DFT results

LuRhAl in Pnma, No. 62; DFT-r2SCAN; interband contribution to ε$_{2}$ at 0.5 eV 61; interband contribution to ε$_{2}$ at 0.75 eV 43; interband contribution to ε$_{2}$ at 1 eV 37; interband contribution to ε$_{2}$ at 1.25 eV 33; interband contribution to ε$_{2}$ at 1.5 eV 27; interband contribution to ε$_{2}$ at 2 eV 15
Sm$_{3}$Os in Pnma, No. 62; DFT-r2SCAN; interband contribution to ε$_{2}$ at 0.5 eV 73; interband contribution to ε$_{2}$ at 0.75 eV 55; interband contribution to ε$_{2}$ at 1 eV 41; interband contribution to ε$_{2}$ at 1.25 eV 27; interband contribution to ε$_{2}$ at 1.5 eV 23; interband contribution to ε$_{2}$ at 2 eV 22
SrPtP$_{2}$ in Cmcm, No. 63; DFT-r2SCAN; interband contribution to ε$_{2}$ at 3 eV 10; interband contribution to ε$_{2}$ at 5 eV 7.8
ZrNiRu$_{2}$B in P4/mmm, No. 123; DFT-r2SCAN; interband contribution to ε$_{2}$ at 3 eV 28; interband contribution to ε$_{2}$ at 5 eV 11
La3SnS2 in Immm; r2SCAN+rVV10; interband contribution to ε$_{2}$ at 3 eV 6.6; interband contribution to ε$_{2}$ at 5 eV 5.5
NdCoSi in P4/nmm, No. 129; DFT-r2SCAN; interband contribution to ε$_{2}$ at 0.5 eV 28; interband contribution to ε$_{2}$ at 0.75 eV 35; interband contribution to ε$_{2}$ at 1 eV 31; interband contribution to ε$_{2}$ at 1.25 eV 27; interband contribution to ε$_{2}$ at 1.5 eV 19; interband contribution to ε$_{2}$ at 2 eV 16
ordered Ta$_{2.5}$Nb$_{0.5}$W$_{2}$ in P4/mmm, No. 123; DFT-r2SCAN; interband contribution to ε$_{2}$ at 3 eV 18; interband contribution to ε$_{2}$ at 5 eV 22
CaMg$_{8}$Al$_{4}$ in I4/mmm, No. 139; DFT-r2SCAN; interband contribution to ε$_{2}$ at 3 eV 6.9; interband contribution to ε$_{2}$ at 5 eV 1.8
MgTi$_{4}$SnC$_{2}$ in P$\bar{6}$m2, No. 187; DFT-r2SCAN; interband contribution to ε$_{2}$ at 3 eV 14; interband contribution to ε$_{2}$ at 5 eV 10
Ta$_{4}$Ga$_{2}$N in Pbam, No. 55; DFT-r2SCAN; interband contribution to ε$_{2}$ at 3 eV 18; interband contribution to ε$_{2}$ at 5 eV 10
Ti$_{4}$AlPN$_{2}$ in P$\bar{6}$m2, No. 187; DFT-r2SCAN; interband contribution to ε$_{2}$ at 3 eV 14; interband contribution to ε$_{2}$ at 5 eV 8.5
Sr$_{2}$Pt$_{4}$GaSb$_{3}$ in P$\bar{4}$m2, No. 115; DFT-r2SCAN; interband contribution to ε$_{2}$ at 3 eV 6.3; interband contribution to ε$_{2}$ at 5 eV 6.7
LaRh$_{6}$GeSi$_{3}$ in P$\bar{6}$m2, No. 187; DFT-r2SCAN; interband contribution to ε$_{2}$ at 3 eV 15; interband contribution to ε$_{2}$ at 5 eV 8.6
PtAg3 in P4/mmm; DFT-r2SCAN; interband contribution to ε$_{2}$ at 0.5 eV 45; interband contribution to ε$_{2}$ at 0.75 eV 32; interband contribution to ε$_{2}$ at 1 eV 16; interband contribution to ε$_{2}$ at 1.25 eV 12; interband contribution to ε$_{2}$ at 1.5 eV 13; interband contribution to ε$_{2}$ at 2 eV 13
CaGa5 in Immm; DFT-r2SCAN; interband contribution to ε$_{2}$ at 0.5 eV 50; interband contribution to ε$_{2}$ at 0.75 eV 48; interband contribution to ε$_{2}$ at 1 eV 59; interband contribution to ε$_{2}$ at 1.25 eV 56; interband contribution to ε$_{2}$ at 1.5 eV 53; interband contribution to ε$_{2}$ at 2 eV 33
ordered HfGa$_{0.5}$Al$_{2.5}$ in Pbam, No. 55; DFT-r2SCAN; interband contribution to ε$_{2}$ at 3 eV 16; interband contribution to ε$_{2}$ at 5 eV 12
CoRuGaSi in F-43m; DFT-r2SCAN; interband contribution to ε$_{2}$ at 3 eV 12; interband contribution to ε$_{2}$ at 5 eV 6.2
MgPd2Au8 in Immm; DFT-r2SCAN; interband contribution to ε$_{2}$ at 3 eV 10; interband contribution to ε$_{2}$ at 5 eV 5.0
NiP in Pbca; DFT-r2SCAN; interband contribution to ε$_{2}$ at 3 eV 16; interband contribution to ε$_{2}$ at 5 eV 9.8
Ce2PS in I41/amd; DFT-r2SCAN; interband contribution to ε$_{2}$ at 3 eV 5.1; interband contribution to ε$_{2}$ at 5 eV 6.6
Ag$_{5}$Al$_{2}$ in Immm, No. 71; DFT-r2SCAN; interband contribution to ε$_{2}$ at 3 eV 5.6; interband contribution to ε$_{2}$ at 5 eV 3.6
TiRhPdGe in I$\bar{4}$m2, No. 119; DFT-r2SCAN; interband contribution to ε$_{2}$ at 0.5 eV 38; interband contribution to ε$_{2}$ at 0.75 eV 35; interband contribution to ε$_{2}$ at 1 eV 31; interband contribution to ε$_{2}$ at 1.25 eV 25; interband contribution to ε$_{2}$ at 1.5 eV 25; interband contribution to ε$_{2}$ at 2 eV 22
RhIrIn$_{4}$ in P4/mmm, No. 123; DFT-r2SCAN; interband contribution to ε$_{2}$ at 3 eV 7.0; interband contribution to ε$_{2}$ at 5 eV 11
YCu$_{3}$Rh$_{4}$O$_{12}$ in Im$\bar{3}$, No. 204; r2SCAN+U; interband contribution to ε$_{2}$ at 0.5 eV 15; interband contribution to ε$_{2}$ at 0.75 eV 8.0; interband contribution to ε$_{2}$ at 1 eV 4.6; interband contribution to ε$_{2}$ at 1.25 eV 2.2; interband contribution to ε$_{2}$ at 1.5 eV 1.0; interband contribution to ε$_{2}$ at 2 eV 6.6